Simulation summary

m-hafnium oxide, aluminum replacing hafnium paired with a hydrogen interstitial, spin-polarized, total moment 1 μB at charge state -1 and 0 μB at charge state -2, not the lowest-energy structure but a metastable one at charge state -2 / HSE (remark: one charge is never the lowest (negative U); a lower electronic state was found; one charge would lose its carrier to a band; depends on the cell's size; the host also self-traps holes; such values missed their lab check) / emission width at 0 K (hole capture at charge -2) 0.49 eV
model SiOCH: methylated a-SiO₂, 2.8 Si-CH₃ nm⁻², 1.4 OH nm⁻², (ethylcyclopentadienyl)(pyrrolyl)ruthenium adsorbed on a full inhibitor layer of acetic acid (bound by AcOH + OH* → C2H3O2* + H2O; 0.7 per nm²), 1.45 nm² of surface per supercell / optB88-vdW//r²SCAN+rVV10 (remark: not checked against measurements; one patch of a glass that a learned potential made; the slab may have a lower form) / molecular adsorption energy (negative if bound) -0.86 eV
the gas-phase dissociative ionization e⁻ + SnMeBr3 → SnMeBr2 + Br⁺ + 2 e⁻ / CCSD(T)//ωB97X-D3(BJ) (remark: not checked against measurements) / thermochemical threshold energy at 0 K 14.89 eV
amorphous MoO₃ with an OH density of 4.1 nm⁻², as a model of native Mo oxide, reaction O-H* + Hf(NMe2)4 → O-Hf(NMe2)3* + HNMe2 (Hf(NMe2)4 = tetrakis(dimethylamido)hafnium) at a full inhibitor layer of aniline (bound by aniline + OH* → C6H6N* + H2O; 2.7 per nm²), surface cell area 1.46 nm², p = 10 Pa / transition-state theory on rev-vdW-DF2//r²SCAN+rVV10 (remark: not checked against measurements; a structure isn't fully relaxed; from a constrained structure, not a true saddle; its electronic state is in doubt; one patch of a glass that a learned potential made; with estimated vibrations) / Arrhenius activation energy of the reaction from the adsorbed state (250 °C) 1.23 eV / log10 of the rate constant of the reaction from the adsorbed state in s⁻¹ (250 °C) 1.2 / log10 of the reverse rate constant in s⁻¹ (250 °C) -8.1 / log10 of the reaction probability per collision (250 °C) -6.0
amorphous indium gallium zinc oxide with an atomic ratio of In:Ga:Zn = 1:1:2, Ga atom (neighbours O at 1.82, 1.82, 1.87 and 1.88 Å; nearest metal Zn at 3.04 Å; 3.81 Å from the defect) at an O vacancy (charge +1; the missing O was bonded to 1 In, 1 Ga and 2 Zn; nearest metals In at 1.6 Å, Zn at 2.3 Å, Zn at 2.5 Å, Ga at 2.7 Å and Zn at 3.5 Å) / HSE06 on r²SCAN geometries (remark: not checked against measurements; a learned potential made the glass; this method's Ga and In couplings were 30 to 70% too small in two measured radicals; the isotropic part lacks core polarization; this form is never the stable one in HSE06) / isotropic ⁶⁹Ga hyperfine coupling -23.4 MHz / principal ⁶⁹Ga hyperfine value (smallest in size) -23.0 MHz / principal ⁶⁹Ga hyperfine value (middle in size) -23.2 MHz / principal ⁶⁹Ga hyperfine value (largest in size) -23.9 MHz
SiH₃OC(CH₃)(CHC(CH₃)(O)) adsorbate on Ir(211) / RPBE//rev-vdW-DF2 (remark: the same calculation in rev-vdW-DF2 missed its lab check; a lower, chelated state may have been missed; some starts fell apart, so it may be short-lived) / adsorption energy (negative if bound) -1.03 eV / formation energy (against CH4(g), H2O(g), SiH4(g) and H2(g)) 5.18 eV
otherwise bare InN(10-10), reaction Mg(C5H5)2(g) + NH2* → NH(MgC5H5)* + C5H6(g) (exchange with a surface group; the two bonds swap partners) at a surface In atom, co-adsorbed H on an adjacent N, slab supercell with 1.61 nm² surface area per side / r²SCAN+rVV10 (remark: the saddle covers only a later part of the step; the surface rearranged as it relaxed) / Mg-N distance at the transition state (a bond that the reaction forms) 2.08 Å / C-H distance at the transition state (a bond that the reaction forms) 1.24 Å / Mg-C distance at the transition state (a bond that the reaction breaks, shortest of 5) 2.46 Å / Mg-C distance at the transition state (a bond that the reaction breaks, longest of 5) 3.39 Å / N-H distance at the transition state (a bond that the reaction breaks) 1.67 Å / lower bound on the transition state's imaginary frequency 388 cm-1
atomic O adsorbed on clean Re(0001), at an adsorbate coverage of 0.95 per square nanometre / rev-vdW-DF2 (remark: the same calculation in r2SCAN+rVV10 missed its lab check) / adsorption energy (negative if bound) -6.86 eV / adsorption energy (against half a free O2 molecule) -3.77 eV
fluorinated anatase TiO₂(101) at an F density of 10.3 per nm², reaction TiCl2* + F* + SiCl4(g) → TiCl3* + SiFCl3(g) at a top Ti atom (originally bonded to 4 O and 2 F), periodic surface cell, 1.16 nm² in area / HSE06-D3(BJ)//r²SCAN+rVV10 (remark: not checked against measurements; a state may be metastable) / reaction energy of the ligand's uptake 1.10 eV
the gas-phase ion-pair formation e⁻ + NiH2 → NiH⁺ + H⁻ + e⁻ / B2GP-PLYP-D3(BJ)//ωB97X-D3(BJ) (remark: not checked against measurements; a ground state's spin is unsure) / thermochemical threshold energy at 0 K 9.83 eV
a-InGaZnO₄ obtained at a quenching rate of 3 K ps⁻¹, O atom (bonded to 3 In and 1 Zn; 3.18 Å from the defect) at an O vacancy holding one H (charge +1; as H on metal; the missing O was bonded to 1 In, 1 Ga and 1 Zn; nearest metals In at 1.7 Å, Ga at 2.1 Å, Zn at 2.2 Å, Zn at 2.8 Å and Ga at 3.0 Å) / HSE06 on r²SCAN geometries (remark: such values missed their lab check; a learned potential made the glass) / quadrupole coupling C_Q of ¹⁷O -1.68 MHz
tantalum dihydride (space group #225) / rev-vdW-DF2 (remark: not checked against measurements) / harmonic enthalpy of formation at 298 K (from solid Ta and H2 gas at 1 bar) -0.069 eV/atom
gas-phase reaction In(NEtMe)3 → In(NEtMe)2 + NEtMe / a collision-limit estimate on r²SCAN-D4//PBE0-D3(BJ) (remark: not checked against measurements) / log10 of an upper bound on the high-pressure rate constant in s⁻¹ (200 °C) 0.1 / log10 of an upper bound on the high-pressure rate constant in s⁻¹ (300 °C) 3.7 / log10 of an upper bound on the high-pressure rate constant in s⁻¹ (400 °C) 6.1
aluminum antimonide, boron interstitial / HSE (remark: a lower state may be missing; a further charge may be stable; this method missed its lab check) / lowest stable charge -1 e
uncovered (110) face of tungsten, Cl atom (in Cl2Mo; bonded to Mo, and to W of the surface; one of 2 alike) of reacted MoOCl4 (split into Cl2Mo (on W), O (on W) and 2 × Cl (on W)), surface concentration Γ = 0.88 nm⁻² / r²SCAN ΔSCF on r²SCAN+rVV10 geometries (remark: its lab check passed, but had no case like this; other products may be lower) / core-level Cl 2p3/2 binding energy (from the Fermi level, calibrated to one measured line) 198.96 eV
rutile tin dioxide, nickel interstitial / DD-RSH-CAM (remark: a lower state may be missing; this method missed its lab check on levels) / emission width at 300 K (electron capture at charge +3) 0.78 eV